## CuAuRe₂O₈ (I-4)
DFT-PBEsol results
computed E_g: 0.77 eV